{"compound": "interstitial H near the interface of SiO2 on relaxed Si0.25Ge0.75(001)", "system": "0.6 Å into Si0.25Ge0.75 from interface 2, Si coordination 2 (charge +1) and 1 (charge -1)", "method": "HSE", "remark": "one site in one model; one charge is only metastable; its rebonding leaves an atom further out short of a bond; this method missed its lab check", "ε(0/-1) − E_VBM, Si0.25Ge0.75 [eV]": -0.04, "(0/-1) charge transition level below the CBM of Si0.25Ge0.75 [eV]": 0.87, "0/-1 CTL referenced to the VBM of amorphous SiO2 [eV]": 4.34, "(0/-1) charge transition level below the CBM of amorphous SiO2 [eV]": 3.13}